beta-Si3N4 (space group P63/m, no. 176), Ti on the Si site complexed with a Si antisite on the N site, charge +3, spin 1, on the N site with 3 Si at a mean 1.74 Å, about Cs symmetry, nucleus: Ti with 6 N at 2.47 to 2.61 Å and 3 Si at 2.71 to 2.80 Å, part of the defect and with the most spin | DD-PBE0 on HSE06 geometries (remark: not checked against measurements) | ⁴⁷Ti quadrupolar coupling constant: 20.7 MHz
cubic GaAs, H in an interstitial position complexed with N on the As site, charge 0, spin 1/2, about C3v symmetry, nucleus: As with 4 Ga at 2.43 to 2.45 Å, 2.43 Å from the atom with the most spin, mean of 3 alike | r2SCAN on HSE06 geometries | ⁷⁵As nuclear quadrupole coupling constant: 7.17 MHz | integrated spin magnetization in the atom's Voronoi volume: 0.049 electrons
polar orthorhombic (Pca21) ZrO2 with La on 6.25% of the cation sites and compensating vacancies on 1.56% of the O sites, clamped to the polar phase's (001) plane at 0% biaxial strain, in its own lowest orientation, one quasi-random Zr30La2O63 cell | r²SCAN (remark: not checked against measurements) | minimum pseudocubic lattice parameter: 5.099 angstrom | pseudocubic lattice parameter bpc, with apc ≤ bpc ≤ cpc: 5.144 angstrom | longest pseudocubic lattice parameter: 5.317 angstrom
AlN in the flat-layer P6_3/mmc-type hexagonal structure (planarity imposed), with Ca on 16.7% and Sn on 16.7% of cation sites, stress-free, Al32Ca8Sn8N48 SQS supercell, one configuration | HSE06 on r2SCAN+rVV10 geometries (remark: this method missed its lab check) | computed band gap (counting any defect levels): 2.09 eV
amorphous Ga-Zn oxide (Ga:Zn = 5:1), Ga atom (bonded to 6 O; 3.66 Å from the defect) at an O vacancy holding one H (charge -1; as H on metal; the missing O was bonded to 3 Ga; nearest metals Ga at 1.5 Å, Ga at 1.5 Å, Ga at 1.8 Å, Ga at 3.3 Å and Ga at 3.5 Å) | r²SCAN (remark: such values missed their lab check; a learned potential made the glass; metals trap two of the electrons) | nuclear quadrupole coupling constant C_Q of ⁷¹Ga: 26.1 MHz | EFG asymmetry parameter η: 0.25
an extra Pd atom in amorphous Ti47N33O20, relaxed from the largest voids, mean over sites | RPBE on r2SCAN geometries (remark: the same calculation in r2SCAN missed its lab check; a learned potential made the glass; other atoms move most in some hops; single hops understate the barrier to diffusion) | activation energy of the lowest-barrier elementary jump: 1.12 eV | solution energy at the transition state of the lowest-barrier hop (bulk Pd reference): 2.57 eV
HfSiO4 (space group I41/amd, no. 141), N on the O site complexed with F on the O site, charge +1, spin 1/2, about Cs symmetry, nucleus: Si with 3 O at 1.62 to 1.63 Å and 1 N at 1.74 Å, 1.74 Å from the atom with the most spin | HSE | integrated spin magnetization in the atom's Voronoi volume: 0.014 electrons | PAW-sphere s spin population of the atom: -0.004 electrons | PAW-sphere p spin population of the atom: -0.005 electrons | Nd↑ − Nd↓ in the atom's PAW sphere: 0.009 electrons
Ti(CH3CH(CH2)O)(CH3CH(CH3)O) adsorbed on Si/Ti-terminated Ti5Si3(0001) | rev-vdW-DF2 (remark: the program warned about an electronic state) | Bader net charge Q_ads: -0.60 e | work function change upon adsorption at one adsorbate per 1.44 nm²: -1.00 eV | highest unscaled harmonic adsorbate frequency ω_max: 3015 cm-1
single GaSe-type AlS layer on a single HfS2 layer in antiparallel orientation and AbC BaaB registry, anion positions in capital letters, lowest plane first, strained to remove the lattice mismatch | HSE06 on r2SCAN+rVV10 geometries (remark: not checked against measurements) | valence band edge Ev relative to the upper vacuum level (at fractional position 0.33 along the line from Γ to K): -6.644 eV | layer 1 character of the valence-band maximum (bottom layer = 1): 8 % | layer 2 character of the valence-band maximum (bottom layer = 1): 92 % | vacuum-aligned CBM at M (top-side vacuum reference): -4.995 eV | CBM weight on layer 1 from the bottom: 100 % | CBM weight on layer 2 from the bottom: 0.00 %
a Si dangling bond (backed by three O) near the interface of SiO2 on Si0.5Ge0.5(001) strained to Si, 3.6 Å into the amorphous SiO2 from interface 2, total charge 0, reaction: Si• + H2S → Si-SH + H | LC-ωPBE (remark: one path at one site in one model; not checked against measurements) | forward barrier height: 0.28 eV | reverse activation energy: 0.21 eV | energy of the final state relative to the initial state: 0.07 eV
amorphous GaZnO_x (Ga/Zn = 1/1), Ga atom (bonded to 4 O; 3.23 Å from the defect) at interstitial H (charge -1; as a hydroxyl; nearest metals Ga at 2.5 Å, Zn at 2.6 Å, Zn at 2.8 Å, Zn at 2.8 Å and Ga at 3.1 Å) | r²SCAN (remark: not checked against measurements; a learned potential made the glass; metals trap two of the electrons; includes a lasting rearrangement of the glass; without the cell's charged background, about 0.2 eV higher per unit of positive charge; with the core hole its sign may differ) | initial-state chemical shift of the Ga 1s binding energy from its mean in the defect-free film: -0.37 eV | initial-state Ga 1s core-level binding energy shift relative to the same atom in the defect-free structure: -0.16 eV
an extra Zn atom in amorphous Ru50Ta50, relaxed from the largest voids, mean over sites | r²SCAN (remark: not checked against measurements; a learned potential made the glass) | insertion energy relative to bulk Zn: 0.27 eV
an antiparallel bilayer of MgCl2 sliding from AbC AcB to AbC BaC stacking, sites lettered from the bottom, anions in capitals | LDA (remark: not checked against measurements) | 2D elastic coefficient C11 for an individual layer: 43.3 N/m | 2D elastic coefficient C12 for an individual layer: 10.0 N/m
rock salt MgO, V_{O}-mediated C_{O} diffusion, path: the lowest for long-range travel, charge -2 | r²SCAN (remark: a rival form or path lies close; not checked against measurements) | lowest eigenvalue of the saddle-point elastic dipole tensor relative to the orientation-averaged ground state (positive for lattice expansion): -0.6 eV | intermediate principal component of the activation elastic dipole, saddle point minus orientation-averaged ground state (positive if it expands the crystal): 3.2 eV | highest principal value of the activation elastic dipole tensor (saddle point minus orientation-averaged ground state, positive for expansion): 23.2 eV
wurtzite AlN (space group P63mc, no. 186), Y on the Al site complexed with Mg on the Al site, charge 0, spin 1/2, about Cs symmetry, nucleus: Mg with 4 N at 1.98 to 2.12 Å, part of the defect, 2.12 Å from the atom with the most spin | DD-PBE0 on HSE06 geometries (remark: the isotropic part lacks core polarization) | ²⁵Mg isotropic hyperfine coupling constant: 4.10 MHz | axial component b of the ²⁵Mg hyperfine tensor (A∥ = A_iso + 2b): -0.51 MHz
Ru(0001), with a quarter layer of O in hcp hollows (2×2), C atom (bonded to F, and to 3 Ru of the surface) of intact adsorbed CF, coverage 0.99 per nm² | RPBE ΔSCF on r2SCAN+rVV10 geometries (remark: not checked against measurements; at best metastable, as a reacted form is lower) | shift in C 1s core ionisation energy (binding energy plus adsorbate-free surface work function) relative to carbon attached to 4 H in CH4 gas: -0.85 eV